Calculated properties

Compound, Functional, Intramolecular Al–C bond length of the adsorbed species [angstrom]
"cyclopentadienyl complex [AlCp(N(CH₃)₂)2] on the (Al,Ni)-terminated NiAl(110) facet", rev-vdW-DF2, 2.09